DFT results

4H-SiC (P6$_{3}$mc, no. 186), pair made of a vanadium substitutional on Si and a Cl substitutional on C, 4H polytype, charge +1, spin 3/2, on the quasi-cubic site of C and the quasi-cubic site of Si, about Cs symmetry, nucleus: Cl with 3 Si at 2.24 to 2.55 Å and 1 V at 2.35 Å, part of the defect, 2.35 Å from the atom with the most spin
functional: DD-PBE0 on HSE06 geometries
³⁵Cl nuclear quadrupole coupling constant e²qQ/h: 15.3 MHz
net unpaired spin inside the atomic Voronoi polyhedron: 0.062 electrons

sapphire (Al$_{2}$O$_{3}$), Y–Cl complex ($\mathrm{Y_{Al}}$–$\mathrm{Cl_{O}}$), charge 0, spin 1/2, about C1 symmetry, nucleus: Cl with 3 Al at 2.12 to 2.24 Å and 1 Y at 2.44 Å, part of the defect, 2.44 Å from the atom with the most spin
functional: HSE
remark: this charge is never the stable one
³⁵Cl nuclear quadrupole coupling constant e²qQ/h: 17.8 MHz
η$_{EFG}$: 0.75
net unpaired spin inside the atomic Voronoi polyhedron: 0.089 electrons
local s-channel spin population (PAW-sphere projection): 0.001 electrons
atomic p spin population ρ$_{p}$ (PAW sphere): -0.010 electrons
integrated d spin density inside the atomic PAW sphere: 0.045 electrons

monoclinic ZrO2 (P21/c), Cl on O's site next to F on O's site, charge -1, spin 1/2, on the O site with 3 Zr at a mean 2.09 Å and the O site with 3 Zr at a mean 2.09 Å, about C1 symmetry, nucleus: Cl with 4 Zr at 2.41 to 3.04 Å, 1 F at 2.64 Å and 3 O at 2.64 to 2.76 Å, part of the defect, 2.49 Å from the atom with the most spin
functional: DD-PBE0 on HSE06 geometries
remark: this charge is never the stable one
³⁵Cl nuclear quadrupole coupling constant e²qQ/h: 8.22 MHz
net unpaired spin inside the atomic Voronoi polyhedron: 0.013 electrons